Simulation summary

r²SCAN run on Zr6MoTe2 (P-62m) finished: modulus of rigidity (G) = 51.6 GPa, Young's modulus E = 134 GPa, Poisson coefficient = 0.30, ρ = 7.54 g cm⁻³, bulk modulus = 113 GPa, universal elastic anisotropy index = 0.20
r²SCAN run on BaPdIn (Pbcm) finished: ε″ (interband, 3 eV) = 9.3, ε″ (interband, 5 eV) = 3.8
r2SCAN+U+rVV10 run on NiMn5O12 (C2/m) finished: mean Bader charge on nickel atoms = 1.54 e, mean Bader charge on manganese atoms = 1.99 e, mean Bader charge on oxygen atoms = -0.96 e
r²SCAN run on ordered BaMg2In1.5Ga0.5 (P-4m2) finished: D(E_F) = 0.57 per eV per atom
r²SCAN run on LaZn2 (P63/mmc) finished: ε″ (interband, 0.5 eV) = 57, ε″ (interband, 0.75 eV) = 64, ε″ (interband, 1 eV) = 51, ε″ (interband, 1.25 eV) = 48, ε″ (interband, 1.5 eV) = 39, ε″ (interband, 2 eV) = 31
r2SCAN+U run on Cs2CrP3O10 (P21/c) finished: conduction-band density-of-states effective mass = 15 m0, conduction-band effective DOS at 300 K = 1.4e+21 per cm³, splitting between the lowest CB and the next like-spin CB = 0.01 eV, hole effective mass = 32 m0, valence band DOS mass = 11 m0, effective density of states at the valence band edge at 300 K = 9.6e+20 per cm³
r2SCAN+rVV10 run on C8H8O6Zn (C2/c) finished: H–O nearest-neighbor distance = 0.98 angstrom, H–C nearest-neighbor distance = 1.08 angstrom, C–O nearest-neighbor distance = 1.25 angstrom, shortest C–C bond length = 1.38 angstrom, Zn–O nearest-neighbor distance = 1.97 angstrom
r²SCAN run on AgPdAsO6 (P-31c) finished: m_n* parallel to the (001) plane = 1.9 m0, electron effective mass along [001] = 1.8 m0
r2SCAN+rVV10 run on K2Pa2Se5 (Cmce) finished: Pa-projected spin moment magnitude from a calculation with spin-orbit coupling = 0.77 μ_B, total spin magnetization with SOC = 1.85 μB per formula unit
r²SCAN run on YTi2Rh3 (P4/mmm) finished: C11 = 237 GPa, C12 = 117 GPa, C13 = 115 GPa, C33 = 285 GPa, C44 = 44.5 GPa, C66 = 53.4 GPa
HSE run on Yb2V2O7 (Fd-3m) finished: calculated direct gap E_g^dir = 2.40 eV
r²SCAN run on In15Bi (P-6m2) finished: average Bader volume of In = 26.6 Å³, average Bader volume of Bi = 31.8 Å³
r2SCAN+U run on NiV2O6 (Amm2) finished: hole eff. mass (a direction) = 4.7 m0, m_h* (∥ b) = 7.0 m0, effective mass of holes in the c direction = 34 m0
r²SCAN run on Ba2PdGe3 (Fmmm) finished: Ge 4p PDOS per atom integrated over occupied states = 3.2, E_F-referenced center of mass of the occupied Ge 4p partial DOS = -2.34 eV
r²SCAN run on BaLaRh2N2 (P-4m2) finished: mean ε2 over 800–2500 nm (interband only, no Drude term) = 12
r²SCAN run on La10S19 (P42/n) finished: formation energy per atom = -2.2 eV atom⁻¹
r²SCAN run on ordered Zr2Sn0.5Ge0.5C (P-6m2) finished: mean Bader charge on zirconium atoms = 1.64 e, mean Bader charge on tin atoms = -0.99 e, mean Bader charge on germanium atoms = -1.19 e, mean Bader charge on carbon atoms = -2.19 e
r2SCAN+rVV10 run on CsAuSe2 (Cmcm) finished: Au–Se nearest-neighbor distance = 2.47 angstrom, Cs–Se nearest-neighbor distance = 3.62 angstrom
r²SCAN run on Fe3Pd12Pt (P4/mmm) finished: ω_p = 4.94 eV, root mean square (RMS) electron velocity on the Fermi surface = 4.29 ×10⁵ m/s, ρ·λ = 11.9 ×10⁻¹⁶ Ω m², minimum unscreened plasma frequency = 4.64 eV, max. plasma freq. = 5.08 eV, ρλ product along the best axis = 10.7 ×10⁻¹⁶ Ω m²
HSE run on USnN (P4/nmm) finished: calculated E_g = 0.0 eV
r²SCAN run on Hf2Ni2InSb (I-42d) finished: conduction-band density-of-states effective mass = 1.2 m0, conduction-band effective DOS at 300 K = 3.4e+19 per cm³, energy separation to the next conduction band = 0.00 eV, hole effective mass = 0.82 m0, valence band DOS mass = 3.0 m0, effective density of states at the valence band edge at 300 K = 1.3e+20 per cm³
r²SCAN run on WMo11 (Immm) finished: average Bader volume of W = 16.9 Å³, average Bader volume of Mo = 15.5 Å³
r²SCAN run on Zr3NiSi3 (C2/m) finished: C11 = 295 GPa, C12 = 110 GPa, C13 = 86.5 GPa, C22 = 249 GPa, C23 = 109 GPa, C33 = 277 GPa
r²SCAN run on VNiPt6 (P4/mmm) finished: volume per atom = 14 Å3/atom
r²SCAN run on Mg4PdIn3 (P4/mmm) finished: Pd 4d partial density of states at the Fermi level per eV per Pd atom = 0.15, In 5s partial density of states at the Fermi level per eV per In atom = 0.11, In 5p partial density of states at the Fermi level per eV per In atom = 0.45
r2SCAN+rVV10 run on SrTeO3·H2O (P21/c) finished: hole effective mass m_h* at 9° from [001] = 3.5 m0, m_h* (∥ b) = 6.3 m0, hole eff. mass (9° from bc-plane normal) = 16 m0
r²SCAN run on Zr3Pd2In3 (P-62m) finished: ε″ (interband, 0.5 eV) = 54, ε″ (interband, 0.75 eV) = 28, ε″ (interband, 1 eV) = 30, ε″ (interband, 1.25 eV) = 43, ε″ (interband, 1.5 eV) = 37, ε″ (interband, 2 eV) = 22
r²SCAN run on ordered Sr0.5Ca0.5ZnGe (P-3m1) finished: frequency of the uppermost Ge NQR line = 1.16 MHz
r2SCAN+U run on Ra3MnTa2O9 (P-3m1) finished: average Bader volume of Ra = 24.1 Å³, average Bader volume of Mn = 10.0 Å³, average Bader volume of Ta = 9.1 Å³, average Bader volume of O = 13.2 Å³
r²SCAN run on Ni4Pt7 (P-1) finished: average Bader volume of Ni = 10.3 Å³, average Bader volume of Pt = 16.0 Å³
r2SCAN+U+rVV10 run on CoBrF (C2/m) finished: Co 3d PDOS per atom integrated over occupied states = 7.2, cobalt 3d band centre (filled states only, valence band top at zero) = -3.39 eV, Br 4p PDOS per atom integrated over occupied states = 5.5, bromine 4p band centre (filled states only, valence band top at zero) = -2.30 eV, F 2p PDOS per atom integrated over occupied states = 5.7, fluorine 2p band centre (filled states only, valence band top at zero) = -4.67 eV
r2SCAN+U run on AcBiCr2O6 (R3) finished: effective density of states at the valence band edge at 300 K = 8.5e+20 per cm³, energy separation to the next valence band of the same spin = 0.04 eV, energy spacing ΔE between the α- and β-spin valence-band tops = 0.02 eV